A native O interstitial in baddeleyite (zirconium dioxide) (charge +1, spin 1/2, about C1 symmetry, nucleus: Zr with 8 O at 2.05 to 2.79 Å, 2.79 Å from the atom with the most spin) was studied in DD-PBE0 on HSE06 geometries (remark: this charge is never the stable one; the isotropic part is numerically unsure by about 3 MHz; the isotropic part lacks core polarization), where its isotropic ⁹¹Zr hyperfine coupling a equals -4.51 MHz.
An O-site vacancy in HZO [#7] (polar orthorhombic phase, Hf and Zr in alternate (001) planes, charge +1, spin 1/2, on the O site with 1 Hf and 2 Zr at a mean 2.11 Å, about C1 symmetry, nucleus: Zr with 6 O at 2.01 to 2.25 Å, 3.94 Å from the atom with the most spin) was studied in PBEsol on HSE06 geometries (remark: the isotropic part is numerically unsure by about 3 MHz; the isotropic part lacks core polarization), where its isotropic ⁹¹Zr hyperfine coupling a equals -30.5 MHz.